Crystal; Symmetry; Theory; Remark; Electron effective mass [m_e]
C14H14Cl2N2OZn; P-1; LDA+U; doubtful; 5.05
KBa2O6I; R-3; r2SCAN; -; 0.62